DFT results

Crystal  Case  Functional  Remark  Energy of the transition state less that on the clean surface, both relative to the gas [eV]
CH3CH2I* → CH2CH2I* + H* on Mo(110) precovered with 10.7 CO/nm²  slab area 1.12 × 10⁻¹⁴ cm² per cell  RPBE//rev-vdW-DF2  the barrier may be too high, as the path starts above the reactants' lowest state; the clean surface's value is doubtful; further bonds break past the saddle; the top lies below the separated reactants or products  3.43